Calculated properties

| compound | space group | case | functional | remark | result |
|---|---|---|---|---|---|
| sinoite (disilicon dinitride oxide) | - | O on the N site, charge -2, spin 1/2, about C1 symmetry, nucleus: Si with 1 O at 1.71 Å and 2 N at 1.78 to 1.82 Å, 2.58 Å from the atom with the most spin | DD-PBE0 on HSE06 geometries | this charge is never the stable one | spin-up minus spin-down electron count in the atom's Voronoi cell 0.178 electrons |
| orthorhombic HfO2 (hafnium dioxide) | Pca2_1 | H-O pair (H_i–O_i), charge 0, spin 1/2, about C1 symmetry, nucleus: Hf with 8 O at 2.07 to 2.25 Å, 2.22 Å from the atom with the most spin | DD-PBE0 on HSE06 geometries | this charge is never the stable one; the electron may be partly the host's own | spin-up minus spin-down electron count in the atom's Voronoi cell -0.009 electrons |
| beta-trisilicon tetranitride | P6_3/m | substitutional Hf impurity at the Si site, charge -1, spin 1/2, about Cs symmetry, nucleus: Si with 4 N at 1.68 to 1.78 Å, 2.9 Å from the atom with the most spin, mean of 2 alike | DD-PBE0 on HSE06 geometries | - | spin-up minus spin-down electron count in the atom's Voronoi cell 0.108 electrons |
| 4H-SiC | P63mc | vacancy of C next to a vacancy of C, 4H polytype, charge -1, spin 1/2, on the quasi-cubic site of C and the quasi-cubic site of C, about C1 symmetry, nucleus: Si with 2 C at 2.14 to 2.16 Å and 3 Si at 2.33 to 2.45 Å, 3.91 Å from the atom with the most spin | DFT-HSE06 | - | spin-up minus spin-down electron count in the atom's Voronoi cell 0.023 electrons; spin-up minus spin-down s occupation in the atom's PAW sphere 0.007 electrons; integrated d spin density inside the atomic PAW sphere 0.002 electrons |